DFT results

compound; symmetry; system; theory; μ(Nb) [Bohr magnetons]; relaxation volume [Å^3]; minimum Nb-Si distance [Å]; minimum Nb-W distance [Å]
tetragonal WSi2 (tungsten disilicide); I4/mmm; added Nb atom, on a W site, having kicked out the W atom; DFT (r2SCAN); 0; 31.2; 2.49; 3.22